UFeSi (Pnma), V_{Fe}^0, 24-atom supercell by PBEsol => density of states N(E) averaged over approximately EF ± 0.4 eV 1.509 states/eV per atom, degree of spin polarisation around EF 16.99 %, net spin magnetic moment per cell 7.053 μ_B, maximum local spin moment 1.153 μ_B
Ga5Al3Te3Se5 (P3m1), Fe substituting for Ga (site 4 of 5), 1 in 15 by HSE06+D3(BJ) (remark: doubtful) => calculated widest gap in the density of states around EF 0.370 eV